Computed values

SrMg2N2 [P-3m1] | HSE06+D3 | net magnetization: 0.0 Bohr magnetons per atom